r²SCAN run on Sr2PdPt2 [Immm] finished: C11 = 160 GPa, C12 = 82.0 GPa, C13 = 38.4 GPa, C22 = 166 GPa, C23 = 50.0 GPa, C33 = 120 GPa
r²SCAN run on MgRuGa2 [P21/c] finished: minimum Ru–Ga interatomic distance = 2.46 Å, minimum Mg–Ga interatomic distance = 2.78 Å
r²SCAN run on L12 TiZn3 finished: interband imaginary permittivity ε″ at 3 eV = 12, interband imaginary permittivity ε″ at 5 eV = 18
r²SCAN run on Sc4SnC2Se [P-6m2] finished: D(EF) with spin-orbit interaction = 0.20 per eV per atom
r²SCAN run on Y10Sn4C3 [I4/mmm] finished: C11 = 175 GPa, C12 = 29.5 GPa, C13 = 34.2 GPa, C33 = 164 GPa, C44 = 41.5 GPa, C66 = 56.8 GPa
r²SCAN+rVV10 run on MnTh6Cl15 [Im-3m] finished: volume = 30.7 Å^3/atom
r²SCAN run on La2Au3InGa4 [P-4m2] finished: ρλ product along the least favorable axis = 31.9 ×10⁻¹⁶ Ω m²
r²SCAN run on Y2Ir3AuSi4 [P-4m2], 193Ir Mössbauer spectrum finished: mean isomer shift δ with respect to metallic iridium = 0.78 mm/s